First-principles data

Calculations on monoclinic Sc$_2$InAlN$_4$ [P2/m] (+0.75% strain applied along the [001] axis) with GGA-PBE yield a volume of 11.2 Å³/atom.

With AM05, we obtain for trigonal AlTaC$_2$ [P3m1] (remark: doubtful: it includes the strain energy of another functional's geometry) a formation energy from the elements of 0.12 eV atom⁻¹.